Simulation summary

Zr<sub>2</sub>NbIr (Ama2), on the lattice of Ta2NbIr by DFT-r2SCAN -> mean distance to the closest neighbouring atom 2.631 Å, avg. NN distance at the Zr site (14 neighbors) 2.990 Å
Sr2LiO2Br (R-3m) by AM05 -> computed VBM–CBM gap 3.08 eV